DFT-r2SCAN run on Al2CoHf in P4/mmm, Ti_Hf center, sublattice concentration 1/8 finished: electronic density of states near the Fermi level (within about 0.4 eV) = 0.494 states/eV per atom, spin polarisation in the vicinity of the Fermi level = -13.11 %, maximum local spin moment = 0.860 Bohr magnetons